Calculated properties

GaVSe4 (space group Pnc2)
functional: MGGAC
density of states within about 0.4 eV of the Fermi level: 0.484 states/eV per atom

CuAgSc2S3Te (space group Cm), on the lattice of CuAgAl2S3Te
functional: GGA-PBEsol
hole mass (harmonic mean over directions): 0.731 m_e